{"formula": "ordered In0.5Al0.5P", "sg": "P-4m2", "case": "neutral Ar_i center, vs. pure elements, 32 atoms/cell", "xc": "DFT-r2SCAN", "formation energy [eV]": 5.0}
{"formula": "FeB-type titanium monosilicide (110)", "case": "7.9 Å thick", "xc": "DFT-PBEsol", "surface energy [J/m2]": 2.1}
{"formula": "Ti5Mo3", "sg": "Pmm2", "case": "neutral Mo-on-Ti antisite (site 4 of 4), 32-atom cell, Mo-rich", "xc": "DFT-r2SCAN", "formation energy [eV]": -0.2}
{"formula": "MoCo2Al", "sg": "P4/mmm", "case": "(110) surface, 3.8 Å film", "xc": "DFT-r2SCAN", "density of states within about 0.2 eV of the Fermi level [states/eV per atom]": 1.142}
{"formula": "CrCo2GaC", "sg": "P4/mmm", "case": "neutral V_Ga center, 30-atom simulation cell", "xc": "DFT-HSE06", "density of states within about 0.4 eV of the Fermi level [states/eV per atom]": 0.215, "spin polarisation near the Fermi level [%]": 25.84, "net spin moment of the cell [μB]": 31.67, "largest spin moment on one atom [μB]": 2.428}
{"formula": "Ni10PbSiAs2", "sg": "I4/mmm", "xc": "r²SCAN+rVV10", "density of states within about 0.4 eV of the Fermi level [states/eV per atom]": 0.534}
{"formula": "BeZnGe2N4", "sg": "I-4", "case": "Ga_Ge center (site 2 of 2), 1 in every 10 substituted", "xc": "DFT-r2SCAN", "lattice constant a [Å]": 4.357, "lattice constant c [Å]": 8.649, "mean distance from the doped site to its 4 nearest neighbours [Å]": 1.943, "change in volume per atom [%]": 0.245}
{"formula": "Ruddlesden-Popper Ba2ZrO4", "sg": "I4/mmm", "xc": "DFT-HSE06", "calculated widest gap near the Fermi level [eV]": 4.620, "calculated gap between filled and empty levels [eV]": 4.620}
{"formula": "TaMn", "case": "(110) film, thickness of about 13 Å, with substitution of the outermost Mn by Co", "xc": "DFT-HSE06", "density of states within about 0.2 eV of the Fermi level [states/eV per atom]": 0.229}
{"formula": "MnRh6Ga", "sg": "Pmmm", "case": "Si_Ga center, 1 in every 4 substituted", "xc": "DFT-PBEsol", "density of states within about 0.4 eV of the Fermi level [states/eV per atom]": 1.020, "net spin moment of the cell [μB]": 0.001, "largest spin moment on one atom [μB]": 2.650}
{"formula": "hexagonal cadmium telluride", "case": "Zn_Cd center, 1 in every 18 substituted", "xc": "DFT-r2SCAN", "lattice constant a [Å]": 4.614, "lattice constant c [Å]": 7.568, "mean distance from the doped site to its 4 nearest neighbours [Å]": 2.679, "change in volume per atom [%]": -1.146}
{"formula": "YMnVSi2 (100)", "sg": "I-4m2", "case": "5.7 Å thick", "xc": "PET-OMat-S (machine-learned potential)", "surface energy [J/m2]": 1.9}
{"formula": "WCrO4", "sg": "Cmmm", "xc": "DFT-HSE06", "remark": "not the ground state", "calculated band gap [eV]": 0.0}
{"formula": "LaGeI", "sg": "P-3m1", "xc": "DFT (LDA)", "density of states within about 0.4 eV of the Fermi level [states/eV per atom]": 0.292}
{"formula": "TaWO4", "sg": "Cm", "xc": "rev-vdW-DF2", "remark": "doubtful: the average over energy may be far from the value at the Fermi level itself, and can even change the other way", "density of states within about 0.4 eV of the Fermi level [states/eV per atom]": 0.378}
{"formula": "RbMg4Sb3", "sg": "R-3m", "case": "In_Mg center (4-fold site), 1 in every 16 substituted", "xc": "DFT-r2SCAN", "substitution energy [eV]": 1.3}
{"formula": "MgCr5Te8", "sg": "F-43m", "xc": "optB88-vdW", "calculated band gap [eV]": 0.0}
{"formula": "Hf2Ir (100)", "sg": "I4/mmm", "case": "4.9 Å thick", "xc": "SG4", "surface energy [J/m2]": 2.8}
{"formula": "barium bismuthate", "sg": "R3", "case": "neutral V_O center (site 2 of 2), 30-atom simulation cell", "xc": "DFT-HSE06", "calculated widest gap near the Fermi level [eV]": 2.517, "calculated gap between filled and empty levels [eV]": 2.517}
{"formula": "Co3Pd", "case": "(0001) film, thickness of about 8 Å, with substitution of the outermost Pd by Cu", "xc": "DFT-PBEsol", "density of states within about 0.2 eV of the Fermi level [states/eV per atom]": 0.787, "spin polarisation near the Fermi level [%]": -55.80, "largest spin moment on one atom [μB]": 1.844}
{"formula": "Pd3Ni", "case": "(0001) film, thickness of about 9 Å, with substitution of the outermost Pd by Co", "xc": "DFT-r2SCAN", "magnetic moment [μB/atom]": 1.1}
{"formula": "cadmium oxide (10-10)", "sg": "P63/m", "case": "4.9 Å thick", "xc": "DFT-HSE06", "calculated smallest direct gap [eV]": 0.684, "experiment": "CdO (Fm-3m): smallest direct gap = 2.26 eV (polycrystal, optical, degenerate n-type, annealed at 900 C, Burstein shifted, photocurrent spectroscopy)"}
{"formula": "Zn2MnPN4", "sg": "Fmm2", "case": "In_Zn center, 1 in every 8 substituted", "xc": "r²SCAN+rVV10", "remark": "doubtful", "net spin moment of the cell [μB]": 0.000, "largest spin moment on one atom [μB]": 3.663}
{"formula": "Ag3AuSn2Ti2Te8", "sg": "C2", "xc": "DFT-HSE06", "calculated band gap [eV]": 0.6}